First-principles data

| Compound | Case | Theory | Remark | Result |
|---|---|---|---|---|
| phosphosilicate glass with one P to eight Si (modelled as Si32P4O74) | reaction P-O + HF → P-F + H-O of one molecule with one P-O bond, at one 1.58 Å bond picked for a low transition state, with the attacked P bonded to 4 O, and the leaving O to 1 P and 1 Si at an angle of 137° to the bond, with the molecule beside it, before it reacts | r2SCAN+rVV10 | the glass is a bond-switching model | P–O distance (attacked atom to leaving atom) 1.57 Å; P–F distance (attacked atom to the molecule's F) 3.81 Å; separation between the incoming molecule's F and the transferred H 0.97 Å; O···H distance (leaving atom to transferred atom) 4.02 Å |
| borophosphosilicate glass (BPSG) with 3 B and 2 P atoms per 14 Si atoms (Si28B6P4O75 cell) | reaction P-O + H2 → P-H + H-O of one molecule with one P-O bond, at one 1.56 Å bond picked for a low transition state, with the attacked P bonded to 4 O, and the leaving O to 1 P and 1 Si at an angle of 152° to the bond, in the product | r2SCAN+rVV10 | the glass is a bond-switching model; other bonds change too | P–O distance (attacked atom to leaving atom) 3.38 Å; P–H distance (attacked atom to the molecule's attacking atom) 1.39 Å; d(H_attacking–H_transferred) 3.88 Å; O···H distance (leaving atom to transferred atom) 0.97 Å |